Computed values

At the rSCAN level, K2AgOI (#123) (on the lattice of K2NaOI) shows a computed smallest direct gap of 1.470 eV. At the r²SCAN level, Ta2W3Ni (#166) (remark: doubtful) shows a resistivity at 300 K of 83.5 μΩ cm.